Simulation summary

AlN in P63mc, recoiling N atom, wurtzite structure, bonded to 4 Al, 192-atom cell at 0 K, kicked along [0.19 0.81 -1 0.17], 14° from pointing at a bonded neighbour, on a line that passes 0.4 Å from the Al atom 1.8 Å ahead, one trajectory after a recoil of 61.6 eV by r2SCAN molecular dynamics => kinetic energy of the struck atom (at 26.04 fs) 3.45 eV, kinetic energy of the struck atom (at 38.42 fs) 1.73 eV, kinetic energy of the struck atom (at 58.45 fs) 0.74 eV, kinetic energy of the struck atom (at 88.06 fs) 0.79 eV, kinetic energy of the struck atom (at 130.55 fs) 0.51 eV, kinetic energy of the struck atom (at 195.73 fs) 0.55 eV
perovskite phase of CaHfO3, film with 0% biaxial strain in the (111) plane, P21/c symmetry, pseudocubic frame with a ≤ b ≤ c, single-domain state at constant strain and 0 K by r2SCAN+rVV10 with PBEsol's Born charges and ε∞ (remark: not checked against measurements) => lowest principal static permittivity 24.3, middle principal static permittivity 25.7, highest principal static permittivity 36.2
reaction Ru(cymene)(chd)* → Ru(cymene)* + chd* on Ru(0001) precovered with 5.0 H per nm², 1.59 nm² cell, chd: 1,3-cyclohexadiene, cymene: p-cymene by optB88-vdW//rev-vdW-DF2 (remark: the same calculation in rev-vdW-DF2 missed its lab check on clean surfaces' barriers; the search may have missed a lower arrangement of the layer; the path may rise further; any barrier to entering the layer is left out; only an estimate, as no saddle converged) => energy of the transition state relative to the gas-phase reactant -0.52 eV
In-Ga-Zn oxide (amorphous, 10:1:1 metal atomic ratio), O atom (neighbours In at 2.05 Å (which has 3 O), In at 2.07 Å (5 O), In at 2.08 Å (5 O); 2.78 Å from the defect) at an O vacancy (charge +1; the missing O was bonded to 3 In; nearest metals In at 1.7 Å, In at 2.2 Å, In at 2.3 Å, In at 3.2 Å and In at 3.6 Å) by DFT (r2SCAN) (remark: not checked against measurements; a learned potential made the glass; this form is never the stable one in HSE06) => isotropic ¹⁷O hyperfine coupling -37.5 MHz, principal ¹⁷O hyperfine value (smallest in size) -26.2 MHz, principal ¹⁷O hyperfine value (middle in size) -26.4 MHz, principal ¹⁷O hyperfine value (largest in size) -60.0 MHz
In-Ga-Zn oxide (amorphous, 1:1:2 metal atomic ratio), Ga atom (bonded to 5 O; 3.65 Å from the defect) at interstitial H (charge -1; as H on metal; nearest metals Zn at 1.7 Å, In at 1.9 Å, Zn at 2.3 Å, Zn at 2.9 Å and Ga at 3.1 Å) by DFT (r2SCAN) (remark: such values missed their lab check; a learned potential made the glass; usually not the lowest form at this charge; includes a lasting rearrangement of the glass) => quadrupole coupling C_Q of ⁷¹Ga 26.5 MHz, field-gradient asymmetry η 0.61
α-phase Al2O3(0001) surface after hydroxylation, with an areal density of bridging OH of 15.3 nm⁻², reaction O-H* + (O)2AlCl* → (O)3Al* + HCl (later ligand exchange; following O-H* + AlCl3 → O-AlCl2* + HCl and then O-H* + O-AlCl2* → (O)2AlCl* + HCl; the grafted Al is bonded to two O and one OH of the surface), 1.37 nm² supercell by r2SCAN+rVV10 (remark: the saddle covers only part of the step) => H-Cl distance at the transition state (a bond that the reaction forms) 1.73 Å, O-H distance at the transition state (a bond that the reaction breaks) 1.07 Å, Al-Cl distance at the transition state (a bond that the reaction breaks) 3.19 Å, lower bound on the transition state's imaginary frequency 164 cm-1
amorphous In-Zn-O with In:Zn = 2:1, In atom (bonded to 6 O; 3.70 Å from the defect) at an O vacancy (charge 0; the missing O was bonded to 2 In and 2 Zn; nearest metals In at 1.7 Å, Zn at 2.2 Å, In at 2.4 Å, Zn at 2.6 Å and Zn at 3.3 Å) by HSE06 on r2SCAN geometries (remark: such values missed their lab check, which had only other elements; a learned potential made the glass) => quadrupole coupling C_Q of ¹¹⁵In -214 MHz
gas-phase dissociative electron attachment e⁻ + TiMe4 → TiMe3 + CH3⁻ by ωB97M-V//ωB97X-D3(BJ) (remark: not checked against measurements) => thermochemical threshold energy at 0 K 2.55 eV
gas-phase dissociation LaMe3⁺ → LaMe2⁺ + CH3 by ωB97M-V//ωB97X-D3(BJ) (remark: not checked against measurements) => dissociation energy at 0 K 0.61 eV
pristine monoclinic HfO2(-111), surface Hf atom (bonded to 6 O, and to Cl of the adsorbate; 1.3 Å below the adsorbate-free surface's top heavy atom) beside intact adsorbed AlMe2Cl, surface coverage 0.76 nm⁻² by HSE06 ΔSCF on r2SCAN+rVV10 geometries (remark: its lab check passed, but had no case like this; less sure for a transition metal in a compound) => core-level Hf 4f7/2 binding-energy shift (relative to the substrate's own line) 0.15 eV
free-standing monolayer BiOCl by G0W0 from r2SCAN => computed band gap 4.82 eV
NiPZr4 in P4/mcc, DFT-r2SCAN optimised crystal structure by HSE06 + Boltzmann transport with a constant mean free path (remark: the same calculation in r2SCAN missed its lab check) => apparent carrier density from the size of the mean Hall coefficient at 295 K 6.39 ×10²² cm⁻³, Hall mobility at 295 K per nm of mean free path 0.505 cm²/(V s)
the gas-phase dissociation CF3CH=CHF → CF3 + CHF=CH, parent molecule: (E)-1,3,3,3-tetrafluoropropene by PBE0-D3(BJ)//ωB97X-D3(BJ) (remark: not checked against measurements) => bond dissociation energy at 0 K 4.62 eV
gas-phase dissociation MoCpMe → MoCp + CH3 by ωB97M-V//ωB97X-D3(BJ) (remark: not checked against measurements) => bond dissociation energy at 0 K 3.03 eV
SiO2(101) (α-cristobalite, OSiMe3: 2.4 nm⁻², OH: 2.4 nm⁻²), O atom (in CH2O2; bonded to H and C; donating an H bond to O) of reacted HCOOH (turned into C2H5O2 (with CH3 from the slab, on Si)), surface coverage 0.61 nm⁻² by r2SCAN on r2SCAN+rVV10 geometries (remark: one of several forms of this termination; other products may be lower) => Bader charge of O (ground state) -1.19 e, Bader charge of O (with the core hole, counting its charge) -0.72 e, adsorbate's gain of Bader electrons with the core hole (which overstates the charge transfer) 0.31
hydroxylated MgO(111), with 13.1 bridging OH per nm², reaction OH* + EtSH → SEt* + H2O (surface group's replacement), 0.91 nm² cell by RPBE//r2SCAN+rVV10 (remark: not checked against measurements; the product isn't quite the equation's) => reaction energy (from the separated reactants to the separated products) 1.10 eV